Calculated properties

Q: What does r2SCAN give for an O atom (bonded to 3 In and 1 Zn; 3.80 Å from the defect) at an O vacancy holding one H (charge -1; as H on metal; the missing O was bonded to 2 In and 1 Ga; nearest metals Ga at 1.7 Å, In at 1.8 Å, In at 2.2 Å, Ga at 3.3 Å and Zn at 3.5 Å) in amorphous InGaZnO4 (cooled at 3 K/ps) (remark: such values missed their lab check; a learned potential made the glass; it may ionize in a larger cell; metals trap two of the electrons, and in HSE06 such forms are almost never as stable as charge +1)?
A: The ¹⁷O C_Q is -1.71 MHz and the EFG asymmetry parameter η is 0.54.

Q: What does r2SCAN give for an O atom (of a hydroxyl; neighbours Ga at 2.00 Å (which has 6 O), Ga at 2.00 Å (5 O), Ga at 2.32 Å (5 O); H at 1.006 Å; 1.01 Å from the defect) at interstitial H (charge +1; as a hydroxyl; nearest metals Ga at 2.4 Å, Ga at 2.5 Å, Ga at 2.6 Å, Ga at 2.6 Å and Ga at 2.7 Å) in Ga2O3 (amorphous) (remark: such values missed their lab check; a learned potential made the glass)?
A: The ¹⁷O C_Q is -3.11 MHz and the EFG asymmetry parameter η is 0.33.